{"formula": "orthorhombic RbSnF3", "sg": "Pmmn", "xc": "r2SCAN+rVV10", "theoretical density [g cm⁻³]": 4.19, "formation energy with respect to competing phases [meV per atom]": 17, "cohesive energy per atom [eV per atom]": 4.12}
{"formula": "trigonal Zr3Te4", "sg": "P-3m1", "xc": "r2SCAN+D4", "theoretical density [g cm⁻³]": 6.94, "formation energy with respect to competing phases [meV per atom]": 95, "DOS(E_F) [per eV per atom]": 0.66}
{"formula": "monoclinic Tl6In6Se11S", "sg": "C2/m", "xc": "r2SCAN+rVV10", "theoretical density [g cm⁻³]": 7.40, "cohesive energy per atom [eV per atom]": 3.24}
{"formula": "trigonal NaRe3O9", "sg": "P-3m1", "xc": "r²SCAN", "theoretical density [g cm⁻³]": 7.46, "formation energy with respect to competing phases [meV per atom]": 13, "cohesive energy per atom [eV per atom]": 5.61, "DOS(E_F) [per eV per atom]": 0.24}
{"formula": "trigonal ThBe2H2", "sg": "P-3m1", "xc": "r²SCAN", "theoretical density [g cm⁻³]": 7.22, "formation energy with respect to competing phases [meV per atom]": 128, "cohesive energy per atom [eV per atom]": 3.91, "DOS(E_F) [per eV per atom]": 0.32}
{"formula": "ZrTaB2", "sg": "Amm2", "xc": "r²SCAN", "theoretical density [g cm⁻³]": 9.89, "formation energy with respect to competing phases [meV per atom]": 51, "cohesive energy per atom [eV per atom]": 7.30, "DOS(E_F) [per eV per atom]": 0.31}
{"formula": "Y4HgCl12", "sg": "C2/m", "xc": "r2SCAN+rVV10", "theoretical density [g cm⁻³]": 3.02, "cohesive energy per atom [eV per atom]": 4.48}
{"formula": "monoclinic Na3TaO4", "sg": "P2/c", "xc": "r²SCAN", "theoretical density [g cm⁻³]": 5.42, "formation energy with respect to competing phases [meV per atom]": 5, "cohesive energy per atom [eV per atom]": 5.33}
{"formula": "hexagonal Sr3IrN3", "sg": "P6_3/m", "xc": "r²SCAN", "theoretical density [g cm⁻³]": 6.08, "cohesive energy per atom [eV per atom]": 4.50, "DOS(E_F) [per eV per atom]": 0.466}
{"formula": "rhombohedral SrSnS2", "sg": "R-3m", "xc": "r²SCAN", "theoretical density [g cm⁻³]": 4.24, "formation energy with respect to competing phases [meV per atom]": 102, "cohesive energy per atom [eV per atom]": 4.12}
{"formula": "hexagonal Cs3K2AuSb2", "sg": "P6_3/mmc", "xc": "r2SCAN+rVV10", "theoretical density [g cm⁻³]": 4.32, "cohesive energy per atom [eV per atom]": 2.30}
{"formula": "cubic TaRh2Zn", "sg": "Fm-3m", "xc": "r²SCAN", "theoretical density [g cm⁻³]": 12.87, "cohesive energy per atom [eV per atom]": 5.68, "DOS(E_F) [per eV per atom]": 0.668}